Calculations on InZn2Ni in Cmcm with r2SCAN meta-GGA yield a plasma frequency ω_p of 5.86 eV, a Fermi-surface rms average of v_F of 8.42 ×10⁵ m/s, a ρλ of 12.5 ×10⁻¹⁶ Ω m², a plasma frequency along the direction where it is lowest of 4.63 eV, a maximum Drude plasma frequency of 6.86 eV and a ρλ product along the best axis of 9.76 ×10⁻¹⁶ Ω m².

Calculations on BiIn2Ni8 in P4/mmm with r2SCAN meta-GGA yield a plasma frequency ω_p of 2.85 eV, a Fermi-surface rms average of v_F of 2.62 ×10⁵ m/s, a ρλ of 19.8 ×10⁻¹⁶ Ω m², a plasma frequency along the direction where it is lowest of 2.55 eV, a maximum Drude plasma frequency of 2.99 eV and a ρλ product along the best axis of 16.4 ×10⁻¹⁶ Ω m².